Simulation summary

crystal  space group  system  method  result  observed
K4Ag2InAlAs4  I222, orthorhombic  -  r2SCAN+rVV10  G 17 GPa; modulus of elasticity in tension 43 GPa  -
CdCN2  P63/mmc  -  HSE06  calculated energy gap 3.40 eV  -
CdGa4ON4  Cmc21, orthorhombic  temperature: 300  Boltzmann equation in r2SCAN  orientationally averaged κ_lat at room temperature from r2SCAN 29.5 W/m-K; minimum over directions of the lattice thermal conductivity κl at room temperature from r2SCAN Boltzmann transport 13.22 W/m-K; r2SCAN Boltzmann-transport lattice thermal conductivity anisotropy (highest/lowest direction) at room temperature 3.12; mean relative spectral width of the phonon modes at room temperature from Boltzmann transport theory at the r²SCAN level 0.47 %; ratio of coherence conductivity κc to total lattice thermal conductivity κL at room temperature (BTE with the r2SCAN functional) 0.72 %  -
BiGeO4  I41/a, tetragonal  (110)-oriented surface  r2SCAN+rVV10  WF 6.39 eV  -
GeMo2O6  P42/mnm  -  r2SCAN+rVV10  G 113 GPa; modulus of elasticity in tension 298 GPa  -
LuGaO3  R-3, rhombohedral  -  Boltzmann equation in r2SCAN  ratio of coherence conductivity κc to total lattice thermal conductivity κL at room temperature (BTE with the r2SCAN functional) 5.80 %; r2SCAN Boltzmann-transport lattice thermal conductivity anisotropy (highest/lowest direction) at room temperature 1.08; minimum over directions of the lattice thermal conductivity κl at room temperature from r2SCAN Boltzmann transport 6.74 W/m-K; mean relative spectral width of the phonon modes at room temperature from Boltzmann transport theory at the r²SCAN level 2.72 %; orientationally averaged κ_lat at room temperature from r2SCAN 6.9 W/m-K  -
AcPaO4  I41/amd, tetragonal  -  r2SCAN  average volume per atom 14.8 Å³/atom  -
MgAl10O16  R3m, rhombohedral  -  r2SCAN  bulk modulus K 208 GPa  -
BaZnGe3  I4mm  -  r2SCAN  bulk modulus K 58 GPa  -
digallium pentatelluride (Ga2Te5)  I4/m, tetragonal  temperature: 600, bands: hse06, carriers: holes, doping: 19  strained cells' stresses (r2SCAN+rVV10)  P-wave modulus (AMSET input) 52 GPa  -
WAlC2  P63/mmc, hexagonal  (10-12)-oriented surface  r2SCAN  WF 4.43 eV  -
Cu4TiSe4  R3m, rhombohedral  temperature: 900, bands: hse06, carriers: electrons, doping: 19  r2SCAN's bands fitted to HSE06's (with spin-orbit coupling)  SOC-included HSE06 gap of the input bands 0.82 eV  -
Au2Zn3  Cmcm, orthorhombic  start: r²SCAN  G0W0 from r2SCAN  G0W0 quasiparticle lifetime of electrons 2 eV above the Fermi level 19.0 fs; electron IMFP at 2 eV (G0W0) 15.6 nm; inelastic lifetime τ of 2 eV holes in the G0W0 approximation 15.6 fs; hot-hole inelastic mean free path λh at 2 eV from one-shot GW 16.0 nm; electron IMFP at 5 eV (G0W0) 5.3 nm  -
BeGaBSe4  I-4  -  r2SCAN+rVV10  bulk modulus K 65 GPa  -
SnBi2Sb2  P-3m1, trigonal  -  r2SCAN  calculated density 7.83 g/cc; energy above the lowest-energy combination of other phases 53 meV atom⁻¹; cohesive energy per atom 2.54 eV per atom; density of states at the Fermi level 0.24 per eV per atom  -
Li2Zn3SnN4  I-42m  -  HSE06  calculated energy gap 1.48 eV  -
LiBe5NOF12  P1, triclinic  -  BSE on r2SCAN  X-ray linear dichroism (XLD) at the oxygen K edge 15.27 Mb; Bethe-Salpeter exciton binding energy Eb of the first O 1s absorption peak 8.1 eV  -
GaAl3Sb4  I-42m, tetragonal  -  DD-RSH-CAM with spin-orbit coupling  calculated Eg^dir − Eg (DD-RSH-CAM) 0.17 eV  -
NiB4O7  Ama2  -  r2SCAN+U  largest site-resolved magnetic moment 1.71 Bohr magnetons; saturation magnetization 0.00 T; energy of the lowest non-ferromagnetic order relative to the ferromagnetic state -8 meV per magnetic atom  -
LiMgMn2GeAs  P4mm, tetragonal  -  PBEsol  net spin moment 0.00 μB/atom  -
SrGa4Al8O19  P63/mmc, hexagonal  -  r2SCAN  calculated smallest direct band-gap energy Eg,dir 4.14 eV  -
tetragonal InTe  I4/mcm  -  r2SCAN  formation energy from the elements -0.39 eV per atom  formation enthalpy -17.2 kcal/mol (298 K)
CuPd3O4  Pmna  temperature: 300  Boltzmann equation in the hybrid HSE06  HSE06 mean relative line width of the phonon modes at room temperature from the Peierls-Boltzmann equation 0.40 %; κC/(κP + κC) at room temperature (phonon BTE, HSE06) 0.42 %  -
SiSF8  P21/m, monoclinic  -  the Bethe-Salpeter equation for an X-ray absorption spectrum (on r2SCAN's bands)  BSE-calculated cross-section σ at the first peak of the sulfur K-edge NEXAFS spectrum 1.38 Mb  -